Simulation summary

formula; space group; system; method; density of states within about 0.4 eV of the Fermi level [states/eV per atom]
Rh3Bi2Se2; C2/m; P substituting for Se, 25% P; rMGGAC; 0.469